Calculated properties

Q: What does r²SCAN+rVV10 give for a surface Ti atom (bonded to 5 O, and to S of the adsorbate; 1.6 Å below the adsorbate-free surface's top heavy atom) beside intact adsorbed EtSH on hydroxylated anatase TiO2(001), with 4.7 terminal OH per nm² (coverage 0.78 per nm²) (remark: the real surface's full reconstruction is left out)?
A: The shortest bond length Ti-O is 1.82 Å, the longest bond length Ti-O is 1.98 Å and the bond length Ti-S (to the adsorbate) is 2.73 Å.